Within MS-B86bl, VH₄O₂I₂ (C2/m, no. 12) is found to have a volume of 20.3 Å³/atom.